Simulation summary

Task: estimate the r²SCAN+rVV10 result for BeZn3Te4 (space group R3m, rhombohedral).
Answer: magnetic moment 0.0 μB/atom

Q: What does r2SCAN give for a (0001)-oriented Eu6TeO12 surface (space group R-3, rhombohedral) (on: cation)?
A: The adsorption energy of OH on a metal or metalloid ion is 0.48 eV.

Q: What does r²SCAN+D4 give for GeTe2 (space group P21/c, monoclinic)?
A: The formation energy is 0.0 eV/atom.

Task: estimate the r2SCAN result for Mg32TeSe25S6 (space group R3m, rhombohedral).
Answer: shear modulus 47 GPa and Young's modulus 115 GPa

Q: What does r²SCAN+rVV10 give for the (103) surface of Cd6Te5S (space group P-421m)?
A: The ionization potential is 5.6 eV.

Q: What does r2SCAN give for a (103)-oriented RhSrGe3 surface (space group P4/nmm, tetragonal)?
A: The work function is 3.7 eV.

Task: estimate the r2SCAN result for Ba23Pb(BO3)8P8 (space group P3m1).
Answer: formation energy -2.4 eV/atom

Q: What does r2SCAN give for Hf2PbBaO6 (space group Fm-3m, cubic)?
A: The electronic permittivity by r2SCAN is 5.18.

Task: estimate the r2SCAN result for Ni3SnGe (space group R-3m).
Answer: computed band gap 0.0 eV

Task: estimate the r²SCANh result for Cd15Be4GaS20 (space group P1).
Answer: magnetic moment 0.0 μB/atom

Task: estimate the r2SCAN result for a (001)-oriented Al2W3Si4 surface (space group C2, monoclinic).
Answer: surface energy 2.2 J/m2

Task: estimate the r2SCAN result for Zr9Be8PbSi8Bi (space group P3m1, trigonal).
Answer: volume 16 Å³/atom

Q: What does r2SCAN give for BeGeN2 (space group P-4m2, tetragonal)?
A: The density is 4.95 g/cm³ and the cohesive energy is 5.08 eV/atom.

Task: estimate the r2SCAN result for NbBiNa2O6 (space group R-3, rhombohedral).
Answer: computed band gap 2.4 eV

Q: What does r2SCAN give for Y4Pt7Ga6 (space group Im-3m)?
A: The formation energy is -0.8 eV/atom.

Q: What does r2SCAN give for PtFe7 (space group Im-3m, cubic)?
A: The formation energy is -0.1 eV/atom.